compound & symmetry & system & functional & IP [eV] \\
\hline
rhombohedral Ca4Te3S & R3m, rhombohedral & (11-20) facet & r2SCAN+rVV10 & 4.90 \\